| Crystal | Symmetry | Method | Result |
|---|---|---|---|
| Hf-Ta-Ru compound Hf3TaRu4 | P4/mmm, #123 | DFT (r2SCAN) | bulk modulus B 222 GPa |
| BaPt4As6 (barium platinum arsenide) | C2/c, #15 | DFT (r2SCAN) | net spin moment 0.00 μB per atom |
| Zr-Fe-Al compound ZrFe4Al8 | I4/mmm, #139 | DFT (PBEsol) | average transport spin polarization P (phonon scattering only) 49 %; highest spin polarisation of the phonon-limited conductivity along any direction 53 %; magnitude of the mean spin polarization P of the phonon-limited conductivity 49 %; ρph(300 K) along the most conductive axis 17.33 μΩ·cm |
| Ga2ZrF6 | P-3m1 | HSE06+D3 | frequency of the highest optical mode at Γ calculated with the HSE06 hybrid functional, neglecting LO–TO splitting 612 cm^-1; absolute Raman efficiency of the dominant line above 50 cm⁻¹ at the HSE06 level 2852.3 10⁻⁹ per cm and steradian; area of the most intense Raman band as a percentage of the total spectral area (HSE06) 93 %; HSE06 Raman efficiency summed over all non-longitudinal modes above 50 cm⁻¹ 3069.4 10⁻⁹ per cm and steradian; wavenumber of the most intense Raman band calculated with HSE06 90 cm^-1 |